DFT results

Crystal; Space group; System; Functional; Calculated widest gap near the Fermi level [eV]; Calculated gap between filled and empty levels [eV]
AlB₄N₅; I4̄; neutral antisite Al on the B sublattice, 30-atom supercell; MN15-L; 4.210; 4.210